Ge(001) with a Pd3B overlayer; r2SCAN with HSE06 band edges (remark: this method failed its lab check); barrier height ΦBn 0.58 eV; barrier height ΦBp 0.07 eV
Ni(111)/1L PbI2; r2SCAN+rVV10; unrelaxed work of separation W_sep 0.601 J/m2; sheet-to-surface distance 2.539 Å; WF of the contact 4.828 eV; change in vacuum level upon adsorption of the 2D material -0.932 eV
largely disordered Mg3Mo gate electrode on amorphous HfO2, with 4.5 O/nm² at the interface; r²SCAN (remark: a learned potential made the glass; this method failed its lab check); WF_eff 3.494 eV
GaP(110) with a Ho overlayer; r2SCAN with HSE06 band edges (remark: this method failed a lab check: a barrier's change between two contacts on one III–V crystal; this method failed a lab check: a barrier's change between two nitrides or other such compounds on Si or Ge; 4f levels left out); barrier height ΦBn 1.07 eV; barrier height ΦBp 1.16 eV